First-principles data

Compound  Space group  System  Functional  Remark  Result
ordered ZnS₀.₅Se₀.₅  R3m  neutral zinc monovacancy (V_Zn) (next to 4 S), 32-atom supercell  GGA-PBEsol  doubtful: the moment doesn't fit the electron count, so bands are partly filled on this k-mesh  net spin magnetisation per cell 0.874 μB; largest local magnetic moment (spin contribution) 0.090 μB
Mo4SSe7  P3m1  Al substituting for Mo (site 2 of 4), 1 in 12  rev-vdW-DF2  -  net spin magnetisation per cell 0.902 μB; largest local magnetic moment (spin contribution) 0.227 μB
InScN2  Cm  neutral N interstitial, 36-atom cell  r²SCAN  -  net spin magnetisation per cell 1 μB; largest local magnetic moment (spin contribution) 0.190 μB
Cd₂MgSeTe₂  P3m1  tellurium-site arsenic (As_Te) (next to 4 Cd), site fraction 1/8  LDA  doubtful  net spin magnetisation per cell 0.000 μB; largest local magnetic moment (spin contribution) 0.000 μB
pyrargyrite Ag₃SbS₃  R3c  antimony-site silicon (Si_Sb), site fraction 1/4  PBE+D3  doubtful: the moment doesn't fit the electron count, so bands are partly filled on this k-mesh  net spin magnetisation per cell 0.778 μB; largest local magnetic moment (spin contribution) 0.088 μB
AlFe₂BiO₆  R3  neutral native iron interstitial (Feᵢ), 40-atom supercell  GGA-PBE  doubtful: the moment doesn't fit the electron count, so bands are partly filled on this k-mesh  net spin magnetisation per cell 2.426 μB; largest local magnetic moment (spin contribution) 3.717 μB
TaLi₂SbO₆  R3  tantalum-site molybdenum (Mo_Ta), site fraction 1/4  LDA  -  net spin magnetisation per cell 0.998 μB; largest local magnetic moment (spin contribution) 0.642 μB
GePtS₂Se₂  -  selenium-site antimony (Sb_Se) in a sheet, site fraction 1/12  GGA-PBE  doubtful: the moment doesn't fit the electron count, so bands are partly filled on this k-mesh  net spin magnetisation per cell 0.505 μB; largest local magnetic moment (spin contribution) 0.085 μB
ordered In₀.₅Ga₀.₅N  Cm  nitrogen-site carbon (C_N) (site 6 of 6), site fraction 1/18  r²SCAN  -  net spin magnetisation per cell 1 μB; largest local magnetic moment (spin contribution) 0.366 μB
zinc-blende BeSe  -  selenium-site antimony (Sb_Se), site fraction 1/27  GGA-PBEsol  doubtful: the moment doesn't fit the electron count, so bands are partly filled on this k-mesh  net spin magnetisation per cell 0.777 μB; largest local magnetic moment (spin contribution) 0.161 μB
ordered Ga₀.₅Al₁.₅O₃  R3  gallium-site cadmium (Cd_Ga), site fraction 1/4  GGA-PBEsol  -  net spin magnetisation per cell 1 μB; largest local magnetic moment (spin contribution) 0.102 μB
Be₄TeO₇  F4̄3m  oxygen-site phosphorus (P_O) (4-fold site), site fraction 1/28  GGA-PBEsol  doubtful: the moment doesn't fit the electron count, so bands are partly filled on this k-mesh  net spin magnetisation per cell 1.517 μB; largest local magnetic moment (spin contribution) 0.453 μB
hexagonal CdTe  -  neutral cadmium monovacancy (V_Cd), 36-atom supercell  r²SCAN+D3(BJ)  doubtful  net spin magnetisation per cell 0.348 μB; largest local magnetic moment (spin contribution) 0.038 μB
ordered Cs₀.₅Rb₀.₅I  R3̄m  neutral iodine monovacancy (V_I), 28-atom supercell  PBEsol0  doubtful  net spin magnetisation per cell 1 μB
open-framework Si (Si24)  Cmcm  neutral Si interstitial, 36-atom cell  RPBE  -  net spin magnetisation per cell 0.001 μB; largest local magnetic moment (spin contribution) 0.000 μB
B₆N₅P  R3  nitrogen-site oxygen (O_N) (site 2 of 3), site fraction 1/20  r²SCAN  -  net spin magnetisation per cell 0.999 μB